With r2SCAN, we obtain for Sr6In2Ga (space group Fmmm) an interband ε2 (3 eV) of 4.1 and an interband ε2 (5 eV) of 3.3.